Computed values

Formula & Symmetry & Method & Density of states within about 0.2 eV of the Fermi level [states/eV per atom] & Spin polarisation near the Fermi level [%] & Largest spin moment on one atom [μB] \\
\hline
DyAuGe & No. 186 & GGA-PBE & 1.780 & -94.98 & 4.879 \\